Computed values

Formula & Space group & Case & Functional & Remark & Result \\
\hline
TiTa & Cmmm & (100) surface, 9.3 Å film & r²SCAN+SOC & doubtful: it includes the strain energy of another functional's geometry & surface energy 2.22 J/m2 \\
HfZr2Rh2NiAl3 & Cm & neutral Rh vacancy, 27-atom cell & r²SCAN+SOC & - & density of states within about 0.4 eV of the Fermi level 0.555 states/eV per atom \\
Sc5Co2Ag & #69 & palladium-for-silver substitution, site fraction 1/4 & hybrid DFT (HSE06) & - & substitution energy -1.53 eV \\
Fe3Al2Si & P63/mmc & (10-10) surface, 8.3 Å film & MACE-MPA-0 (machine-learned potential) & - & surface energy 1.79 J/m2 \\
Pb2CdS3 & #44 & (100) surface plane, 6.3 Å thick & DFT (PBEsol) & - & surface energy 0.62 J/m2 \\
Ag2HgSiSTe3 & #8 & - & HSE12 & - & theoretical band gap 1.40 eV \\
CsAuC2 & P4/mmm & (110) surface, 6.7 Å film & HSEsol & - & theoretical band gap 2.98 eV \\
BaNiSnGe2 & #107 & (100) surface plane, 6.9 Å thick & SevenNet-0 (machine-learned potential) & - & surface energy 0.43 J/m2 \\
Hf4MoWSi4 & #83 & - & DFT (PBEsol) & - & volume 16.3 Å³/atom \\
CaSc2Zn9 & #12 & neutral zinc antisite on the scandium site, 36-atom supercell, referenced to the pure elements & DFT-LDA & doubtful: it includes the strain energy of another functional's geometry & defect formation energy 1.53 eV \\
BaSr3Zn2 & #99 & (110) surface plane, 5.5 Å thick & HISS & doubtful & density of states within about 0.2 eV of the Fermi level 0.823 states/eV per atom \\
La4B2N5 & #12 & neutral native nitrogen interstitial, 33-atom supercell, referenced to the pure elements & SevenNet-l3i5 (machine-learned potential) & - & defect formation energy 0.62 eV \\
HfGaAl & #129 & (100) surface plane, 7.7 Å thick & r²SCAN+SOC & doubtful: it includes the strain energy of another functional's geometry & surface energy 1.76 J/m2 \\
Zr6FeSb2 & P-62m & Ti substituting for Zr (13-fold site), 5.56% Ti & r²SCAN+SOC & - & density of states within about 0.4 eV of the Fermi level 0.921 states/eV per atom \\
HfTaSi & P4/nmm & (100) surface, 5.7 Å film & SCAN+rVV10 & - & surface energy 2.81 J/m2 \\
Cs2RbNbOF5 & #107 & (100) surface plane, 6.6 Å thick & r²SCAN+D3(BJ)-ATM & doubtful: the average over energy may be far from the value at the Fermi level itself, and can even change the other way & density of states within about 0.2 eV of the Fermi level 0.743 states/eV per atom \\
Ge5Si7 & #115 & neutral native germanium interstitial, cell size N_atoms = 48 & hybrid DFT (HSE06) & - & theoretical widest gap near the Fermi level 0.720 eV; theoretical gap between filled and empty levels 0.000 eV \\
Mg3Zr2 & #166 & niobium-for-zirconium substitution, site fraction 1/14 & TM & doubtful: it includes the strain energy of another functional's geometry & substitution energy 0.63 eV \\
Co2Pd2Ni3 & #44 & - & SevenNet-0 (machine-learned potential) & - & lowest optical phonon at the zone centre (negative if imaginary) 51.48 cm⁻¹ \\
AgIn4AlTe8 & #111 & iodine-for-tellurium substitution (next to 1 Al and 2 In), 12.5% I-doped & LAK & - & theoretical widest gap near the Fermi level 0.467 eV; theoretical gap between filled and empty levels 0.000 eV \\
Na2CdSiSe4 & #82 & (100) surface plane, 16.7 Å thick & DFT (r2SCAN) & - & theoretical band gap 2.39 eV \\
MnNiCu2 & #139 & - & DFT-LDA & - & density of states within about 0.2 eV of the Fermi level 0.487 states/eV per atom; mean Fermi velocity 4.573 10⁵ m/s; spin polarisation near the Fermi level -4.32 %; largest spin moment on one atom 3.171 μB \\
Pt2Ni2Cu5Al & #5 & (100) surface plane, 4.2 Å thick & HISS & - & density of states within about 0.2 eV of the Fermi level 0.274 states/eV per atom \\
CaMgGe & #62 & (001) surface plane, 8.3 Å thick & hybrid DFT (HSE06) & - & electron affinity 2.41 eV \\
RuPdGa2 & #225 & - & PET-OMat-S (machine-learned potential) & without LO-TO splitting & top optical phonon 184 cm-1 \\
Ta4NbMo & P4/mmm & - & PBEsol+DMFT & - & largest lasting moment of a d shell in the paramagnet 0.102 μB; largest instantaneous moment of a d shell 1.726 μB; mass enhancement of the quasiparticles 1.040 \\
HfMoAs & #157 & neutral interstitial oxygen atom, 27-atom supercell, referenced to the pure elements & r²SCAN+D3(BJ) & - & defect formation energy -1.61 eV \\
CaRhF6 & #148 & lanthanum-for-calcium substitution, site fraction 1/4 & M08-HX & - & theoretical gap between filled and empty levels 2.849 eV; net spin moment of the cell 3 μB; largest spin moment on one atom 0.863 μB \\
Ti4AuIn3 & #123 & (110) surface plane, 10.4 Å thick & HISS & - & theoretical band gap 0.00 eV \\
K4Si2As3P & #8 & - & PBEsol+D3(BJ) & - & volume 26.7 Å³/atom \\
Mg2Zn3SSe4 & #8 & (010) surface plane, 6.0 Å thick & r²SCAN+SOC & doubtful: it includes the strain energy of another functional's geometry & surface energy 0.52 J/m2 \\
Ti2InN & R-3m & Al substituting for In, 1 in 7 & DFT (r2SCAN) & - & substitution energy -0.14 eV \\